Calculated properties

When WSeO6 in P4/mmm, no. 123 is calculated with PET-OMAD-S (machine-learned potential), the lowest ω_opt(Γ) (< 0 if imaginary) is -234.6 cm-1. When cubic cesium hexafluoroaluminate is calculated with r2SCAN, the lowest ω_opt(Γ) (< 0 if imaginary) is -31.82 cm-1, the orientationally averaged electronic relative permittivity εr,∞ is 2.209, the n_avg (long-wavelength limit, mean over directions) is 1.486 and the birefringence Δn (ne − no) is 0.000.